When an isolated neutral Sb–La atom pair (lowest-lying electronic state obtained) is calculated with scalar-relativistic r²SCAN, the energy separation of the two lowest-lying electronic configurations found at an internuclear distance of 1.1 Å is 0.61 eV, the energy separation of the two lowest-lying electronic configurations found at an internuclear distance of 1.2 Å is 0.70 eV, the energy separation of the two lowest-lying electronic configurations found at an internuclear distance of 1.3 Å is 0.66 eV, the energy separation of the two lowest-lying electronic configurations found at an internuclear distance of 1.4 Å is 0.53 eV, the energy separation of the two lowest-lying electronic configurations found at an internuclear distance of 1.5 Å is 0.29 eV and the energy separation of the two lowest-lying electronic configurations found at an internuclear distance of 1.6 Å is 0.19 eV.